First-principles data

- AlGaTe3 monolayer, α-In2Se3 structure, tellurium-aluminum-tellurium-gallium-tellurium from the bottom, reversed polarity (4-fold metal at top), cell clamped to the polar one (4-fold metal at bottom): r2SCAN+rVV10 (remark: not checked against measurements; the polar form is unstable) smallest Al-Te separation for Al atoms having 6 neighbors 2.73 Å, longest Al-Te distance for 6-coordinate Al 2.89 Å, smallest Ga-Te separation for Ga atoms having 4 neighbors 2.55 Å, longest Ga-Te distance for 4-coordinate Ga 2.67 Å